Compound & Case & Theory & Remark & Mean O 1s binding energy shift in the initial-state approximation, relative to the same atoms without the defect [eV] \\
\hline
a-InGaZnO$_{4}$ (low density, 5.53 g/cc) & 13 O atoms (those within 4 Å of the defect) at an O vacancy (charge 0; the missing O was bonded to 3 In and 1 Ga; nearest metals In at 1.5 Å, Ga at 1.8 Å, In at 2.6 Å, In at 2.7 Å and Ga at 3.2 Å) & r2SCAN meta-GGA & not checked against measurements; a learned potential made the glass; includes a lasting rearrangement of the glass & 0.04 \\